Simulation summary

Q: What does PBE give for InNi3H in P63/mmc (element: H)?
A: The average H binding energy is 0.33 eV per atom, the volume change upon hydrogen uptake relative to the hydrogen-free structure is 2.9 %, the energy of the fully H-extracted structure relative to competing phases is 30 meV per atom, the magnitude of the volume change on inserting all its H is 2.9 % and the avg. E_bind(H) is 0.33 eV.

Q: What does r2SCAN give for AuBaH3 in P4/mbm (element: H)?
A: The average H binding energy is 0.15 eV per atom, the volume change upon hydrogen uptake relative to the hydrogen-free structure is 11.7 %, the energy of the fully H-extracted structure relative to competing phases is 27 meV per atom, the magnitude of the volume change on inserting all its H is 11.7 % and the avg. E_bind(H) is 0.15 eV.

Task: estimate the r2SCAN result for La2Al3SiH2 in P1 (element: H).
Answer: average H binding energy 0.28 eV per atom, volume change upon hydrogen uptake relative to the hydrogen-free structure 0.2 %, energy of the fully H-extracted structure relative to competing phases 5 meV per atom, magnitude of the volume change on inserting all its H 0.2 % and avg. E_bind(H) 0.28 eV

Q: What does PBE give for Na2CdH4 in Fddd (element: H)?
A: The average H binding energy is 0.09 eV per atom, the volume change upon hydrogen uptake relative to the hydrogen-free structure is 10.7 %, the energy of the fully H-extracted structure relative to competing phases is -3 meV per atom, the magnitude of the volume change on inserting all its H is 10.7 % and the avg. E_bind(H) is 0.09 eV.

Task: estimate the r2SCAN result for AlGdGeH in P3m1.
Answer: average H binding energy -0.06 eV per atom, volume change upon hydrogen uptake relative to the hydrogen-free structure 5.0 %, energy of the fully H-extracted structure relative to competing phases 14 meV per atom, hull distance of the fully H-depleted structure 14 meV per atom and avg. E_bind(H) -0.06 eV